{"compound": "Li2FeO3", "space_group": "No. 12", "system": "-1% biaxial strain in the (001) plane", "method": "DFT-PBEsol", "remark": "doubtful: the average over energy may be far from the value at the Fermi level itself, and can even change the other way", "near-E_F spin polarization [%]": -99.64}
{"compound": "VSnSe4", "system": "ultrathin sheet, -1% uniaxial strain in its plane, at right angles to a shortest lattice vector", "method": "DFT-PBE", "remark": "doubtful", "near-E_F spin polarization [%]": 52.34, "largest local magnetic moment (spin contribution) [Bohr magnetons]": 0.858}
{"compound": "Cr3SnO8", "space_group": "C2/m", "system": "+1.5% biaxial strain in the (001) plane", "method": "DFT (LDA)", "remark": "doubtful: the average over energy may be far from the value at the Fermi level itself, and can even change the other way", "near-E_F spin polarization [%]": 88.05}
{"compound": "CeC3O6H3", "space_group": "R3m", "system": "+1% biaxial strain in the (0001) plane", "method": "DFT-PBEsol", "near-E_F spin polarization [%]": 92.47, "largest local magnetic moment (spin contribution) [Bohr magnetons]": 0.959, "strain energy per atom [meV per atom]": 0.615, "average in-plane normal stress (+ tensile, − compressive) [GPa]": 1.371}
{"compound": "HfTi2VSe8", "space_group": "No. 10", "method": "DFT-PBEsol", "near-E_F spin polarization [%]": 38.45, "largest local magnetic moment (spin contribution) [Bohr magnetons]": 1.124}
{"compound": "MnFeCo3Pt3", "space_group": "No. 47", "method": "DFT (LDA)", "near-E_F spin polarization [%]": 18.40, "largest local magnetic moment (spin contribution) [Bohr magnetons]": 2.713}
{"compound": "Bi2FeAlO6", "space_group": "No. 225", "method": "DFT-PBEsol", "near-E_F spin polarization [%]": -96.57}
{"compound": "Co2PI", "space_group": "No. 187", "system": "on the lattice of Mn2PI", "method": "DFT-PBE", "remark": "doubtful", "near-E_F spin polarization [%]": -42.15}
{"compound": "HoPtBi", "space_group": "No. 216", "method": "DFT-r2SCAN", "remark": "doubtful", "near-E_F spin polarization [%]": -81.46}
{"compound": "Fe2RuNi", "space_group": "No. 10", "system": "on the lattice of Fe2CoNi", "method": "DFT-PBEsol", "remark": "doubtful", "near-E_F spin polarization [%]": 3.73}
{"compound": "Co5Mo3", "space_group": "No. 155", "system": "on the lattice of W5Mo3", "method": "AM05", "near-E_F spin polarization [%]": -10.72, "largest local magnetic moment (spin contribution) [Bohr magnetons]": 0.976}
{"compound": "CuNi2O3", "space_group": "No. 12", "system": "-1.6% uniaxial strain along [001]", "method": "DFT-PBEsol", "near-E_F spin polarization [%]": -9.39, "largest local magnetic moment (spin contribution) [Bohr magnetons]": 1.211, "strain energy per atom [meV per atom]": 1.149, "stress along the uniaxial loading direction (positive for tension) [GPa]": -2.265}